Calculated properties

- Sr9B8O2N12S5 (space group C2): r2SCAN+rVV10 ΔEf -1.71 eV/atom
- Mn₃B (101) (space group P4₂/n, #86): r²SCAN surface energy per unit area 2.18 J/m2
- Ni3Te (space group P63/mmc), (10-11) surface: r2SCAN+rVV10 surface energy per unit area 0.86 J/m2
- Y₆Zr₃NbSn₆ (21̄1̄2) (space group P312, #149): r²SCAN vacuum work function 3.58 eV
- ordered Ba₀.₅Sr₁.₅GaNbO₆ (100) (space group P4/nmm, #129): r²SCAN surface energy per unit area 1.35 J/m2
- Ge₃Se₄ (space group C2/m, #12): r²SCAN K0 51 GPa
- CaHgF4 (space group P4/mmm): DD-RSH-CAM with spin-orbit coupling computed DD-RSH-CAM Eg(min. direct) − Eg(fundamental) 0.00 eV
- HfNb₃In₁₀ (space group Amm2, #38): r²SCAN crystal density 8.64 g cm⁻³, energy relative to competing phases 1 meV per atom, E_coh per atom 3.71 eV/atom, density of states at the Fermi level 0.51 per eV per atom
- YAgHfTe₄ (space group P2/m, #10): r2SCAN+rVV10 average volume per atom 30.9 A^3/atom
- Sr₂CaMoO₆ (010) (space group P2₁/c, #14): r2SCAN+rVV10 surface energy per unit area 1.25 J/m2
- Hf3Zr9O23 (space group P1), neutral Zr vacancy, Zr-rich: r²SCAN formation energy E_f 3.07 eV
- C36 TaZn₂ (space group P6₃/mmc, #194): r²SCAN computed band gap 0.00 eV